We ran HSE06 (partly with r2SCAN force constants) + T-matrix and Boltzmann transport on the Cu interstitial in ZB InP (charge +1, no free-carrier scattering, 1e20 defects/cm³) (remark: the same calculation in r2SCAN missed its lab check on dopants that give free carriers; the defect's scattering is probably a little low; rough, as it relaxed to another structure than r2SCAN's; that move may be an artifact of one k-point) and found that its mean phonon-defect scattering rate (0.5 THz) is 0.026 ns⁻¹, its mean phonon-defect scattering rate (1 THz) is 1.7 ns⁻¹, its mean phonon-defect scattering rate (1.5 THz) is 110 ns⁻¹, its mean phonon-defect scattering rate (2 THz) is 52 ns⁻¹ and its mean phonon-defect scattering rate (3 THz) is 21 ns⁻¹.

We ran HSE06 (partly with r2SCAN force constants) + T-matrix and Boltzmann transport on a Ni atom occupying a Si lattice site in 4H-SiC (4H polytype, hexagonal (h) Si site, charge -1, 3 unpaired electrons, no free-carrier scattering, 1e20 defects/cm³) (remark: the same calculation in r2SCAN missed its lab check on dopants that give free carriers; the defect's scattering is probably a little low; leaves out scattering by the defect's spin or reorientation; from a small supercell, whose images affect the defect strongly) and found that its mean phonon-defect scattering rate (2 THz) is 0.16 ns⁻¹, its mean phonon-defect scattering rate (3 THz) is 1.1 ns⁻¹, its mean phonon-defect scattering rate (4 THz) is 6.1 ns⁻¹, its mean phonon-defect scattering rate (6 THz) is 260 ns⁻¹, its mean phonon-defect scattering rate (8 THz) is 91 ns⁻¹ and its mean phonon-defect scattering rate (12 THz) is 81 ns⁻¹.

We ran HSE06 (partly with r2SCAN force constants) + T-matrix and Boltzmann transport on a P atom occupying an Al lattice site in α-Al2O3 (charge +2, no free-carrier scattering, 1e20 defects/cm³) (remark: the same calculation in r2SCAN missed its lab check on dopants that give free carriers; the defect's scattering is probably a little low) and found that its mean phonon-defect scattering rate (2 THz) is 0.20 ns⁻¹, its mean phonon-defect scattering rate (3 THz) is 1.2 ns⁻¹, its mean phonon-defect scattering rate (4 THz) is 4.9 ns⁻¹, its mean phonon-defect scattering rate (6 THz) is 73 ns⁻¹, its mean phonon-defect scattering rate (8 THz) is 100 ns⁻¹ and its mean phonon-defect scattering rate (12 THz) is 130 ns⁻¹.

We ran r2SCAN + T-matrix and Boltzmann transport on a Ge atom occupying an In lattice site in ZnInGaO4 (R3m, No. 160) (ordered model, charge +1, no free-carrier scattering, 1e20 defects/cm³) (remark: this method missed its lab check on dopants that give free carriers; the defect's scattering is probably a little low; the real, disordered material conducts heat much less well) and found that its mean phonon-defect scattering rate (0.5 THz) is 0.0076 ns⁻¹, its mean phonon-defect scattering rate (1 THz) is 0.11 ns⁻¹, its mean phonon-defect scattering rate (1.5 THz) is 0.55 ns⁻¹, its mean phonon-defect scattering rate (2 THz) is 1.4 ns⁻¹, its mean phonon-defect scattering rate (3 THz) is 33 ns⁻¹ and its mean phonon-defect scattering rate (4 THz) is 47 ns⁻¹.

We ran HSE06 (partly with r2SCAN force constants) + T-matrix and Boltzmann transport on the H interstitial in w-AlN (charge -1, no free-carrier scattering, 1e20 defects/cm³) (remark: the same calculation in r2SCAN missed its lab check on dopants that give free carriers; the defect's scattering is probably a little low) and found that its mean phonon-defect scattering rate (2 THz) is 0.17 ns⁻¹, its mean phonon-defect scattering rate (3 THz) is 0.79 ns⁻¹, its mean phonon-defect scattering rate (4 THz) is 2.2 ns⁻¹, its mean phonon-defect scattering rate (6 THz) is 9.7 ns⁻¹, its mean phonon-defect scattering rate (8 THz) is 45 ns⁻¹ and its mean phonon-defect scattering rate (12 THz) is 36 ns⁻¹.

We ran PBEsol (partly with r2SCAN force constants) + T-matrix and Boltzmann transport on interstitial H in monoclinic HfO2 (P21/c) (charge +1, no free-carrier scattering, 1e20 defects/cm³) (remark: the same calculation in r2SCAN missed its lab check on dopants that give free carriers; the defect's scattering is probably a little low; the host's anharmonic force constants fit less well than usual) and found that its mean phonon-defect scattering rate (1.5 THz) is 0.44 ns⁻¹, its mean phonon-defect scattering rate (2 THz) is 1.6 ns⁻¹, its mean phonon-defect scattering rate (3 THz) is 9.5 ns⁻¹, its mean phonon-defect scattering rate (4 THz) is 23 ns⁻¹, its mean phonon-defect scattering rate (6 THz) is 41 ns⁻¹ and its mean phonon-defect scattering rate (8 THz) is 54 ns⁻¹.

We ran PBEsol (partly with r2SCAN force constants) + T-matrix and Boltzmann transport on a Hf atom occupying an In lattice site in bixbyite In2O3 (C2-symmetric In site, charge +1, no free-carrier scattering, 1e20 defects/cm³) (remark: the same calculation in r2SCAN missed its lab check on dopants that give free carriers; the defect's scattering is probably a little low) and found that its mean phonon-defect scattering rate (0.5 THz) is 0.0078 ns⁻¹, its mean phonon-defect scattering rate (1 THz) is 0.14 ns⁻¹, its mean phonon-defect scattering rate (1.5 THz) is 0.82 ns⁻¹, its mean phonon-defect scattering rate (2 THz) is 3.2 ns⁻¹, its mean phonon-defect scattering rate (3 THz) is 20 ns⁻¹ and its mean phonon-defect scattering rate (4 THz) is 26 ns⁻¹.

When a Ge atom occupying an Al lattice site in zinc-blende AlAs (charge +1, no free-carrier scattering, 1e20 defects/cm³) is calculated with PBEsol (partly with r2SCAN force constants) + T-matrix and Boltzmann transport (remark: the same calculation in r2SCAN missed its lab check on dopants that give free carriers; the defect's scattering is probably a little low), the mean phonon-defect scattering rate (0.5 THz) is 0.0089 ns⁻¹, the mean phonon-defect scattering rate (1 THz) is 0.17 ns⁻¹, the mean phonon-defect scattering rate (1.5 THz) is 1.2 ns⁻¹, the mean phonon-defect scattering rate (2 THz) is 7.2 ns⁻¹, the mean phonon-defect scattering rate (3 THz) is 26 ns⁻¹ and the mean phonon-defect scattering rate (4 THz) is 15 ns⁻¹.